Calculated properties

Calculations on a metal with a share of the trapped electrons at an O vacancy (charge 0) in amorphous In-Ga-Zn oxide (In:Ga:Zn = 1:3:2) with HSE06 on r²SCAN geometries (remark: such values missed their lab check, which had only other elements; a learned potential made the glass; some sites include a lasting rearrangement of the glass) yield a mean magnitude of the ¹¹⁵In quadrupolar coupling constant C_Q over 15 sites where that atom is In of 305 MHz, a lowest absolute value of C_Q(¹¹⁵In) across 15 sites occupied by indium of 182 MHz, a ¹¹⁵In nuclear quadrupole coupling constant C_Q (absolute value, maximum over 15 indium sites) of 434 MHz, a ¹¹⁵In NQCC (C_Q) magnitude scatter (1σ, N = 15 In sites) of 73 MHz, a 6-site mean of the magnitude of C_Q = eQV_zz/h for In-115 bound to 3 O of 338 MHz and a 7-site mean of the magnitude of C_Q = eQV_zz/h for In-115 bound to 4 O of 278 MHz.

Calculations on a metal with a share of the trapped electrons at interstitial H (charge -1; with two electrons trapped on metals) in amorphous In-Ga-Zn-O (In:Ga:Zn = 3:1:2) with DFT-r2SCAN (remark: such values missed their lab check, which had only other elements; a learned potential made the glass; most sites may ionize in a larger cell; some sites aren't minima in HSE06; most sites include a lasting rearrangement of the glass; most sites are probably less stable than at charge +1) yield a 8-site mean of the magnitude of C_Q = eQV_zz/h for In-115 bound to 5 O of 192 MHz.